DFT-PBE run on antimony telluride, two-dimensional crystal finished: mean distance to the nearest neighbour = 3.054 Å, height between the outermost atoms = 7.405 Å, lattice constant a = 4.316 Å, mean distance from the Sb site to its 6 nearest neighbours = 3.107 Å
DFT-PBE run on MgAl intermetallic (#166), in the unit cell of InAl finished: mean distance to the nearest neighbour = 3.104 Å, mean distance from the Mg site to its 12 nearest neighbours = 3.149 Å
DFT (LDA) run on Cd8S5Se3 (#6), +1% [001] uniaxial strain, lateral dimensions fixed finished: mean distance to the nearest neighbour = 2.528 Å, shortest distance from Se to its first shell of neighbours = 2.595 Å, longest distance from Se to its first shell of neighbours = 2.621 Å
DFT-PBE run on Co3Pt2Pd2 (I4/mmm), on the lattice of Co3Pt2Ni2 finished: mean distance to the nearest neighbour = 2.508 Å, mean distance from the Pd site to its 12 nearest neighbours = 2.700 Å